{"compound": "rhodium aluminide (RhAl)", "space_group": "Pm-3m", "system": "free-standing (100) nanofilm (thickness 1.04 nm), 7 atomic layers, both faces Al-terminated, 300 K, current along [010]", "method": "DFT (r2SCAN)", "remark": "not checked against measurements; the relaxation wasn't fully converged; magnetic here, unlike the bulk, perhaps spuriously; functionals differ widely on its moments", "ballistic conductance per unit width at E − EF = -0.2 eV [G₀/nm]": 7.84, "ballistic conductance per unit width at E − EF = -0.1 eV [G₀/nm]": 8.87, "ballistic conductance per unit width at E − EF = +0.1 eV [G₀/nm]": 10.7, "ballistic conductance per unit width at E − EF = +0.2 eV [G₀/nm]": 11.5}
{"compound": "tetragonal (P42/nmc) Hf0.5Zr0.5O2 doped with 6.25 at.% Ce (cation basis)", "system": "clamped to the polar phase's (111) plane at +1% biaxial strain, in its own lowest orientation, one quasi-random Hf15Zr15Ce2O64 cell", "method": "r2SCAN+rVV10", "volume per cation [Å³]": 34.03, "average in-plane stress (positive = tensile, negative = compressive) [GPa]": 2.3}
{"compound": "LiNbO3", "space_group": "R3c", "system": "LiNbO3-type structure, in tension along [2-1-13], other stresses relaxed", "method": "DFT (r2SCAN)", "minimum acoustic wave modulus ρv_min² (7.5% strain in tension) [GPa]": 17.8}
{"compound": "aluminium (Al)", "space_group": "Fm-3m", "system": "Al-site Sb at the (111) ISF, relative to its site in the bulk", "method": "r2SCAN (VASP)", "remark": "not checked against measurements", "relative energy of the site with local hexagonal stacking at a distance of 1.2 Å from the middle of the fault [eV]": -0.116, "site energy at 3.5 Å from the fault center (cubic stacking) [eV]": -0.016, "site energy at 5.8 Å from the fault center (cubic stacking) [eV]": -0.022, "site energy at 10.4 Å from the fault center (cubic stacking) [eV]": 0.007}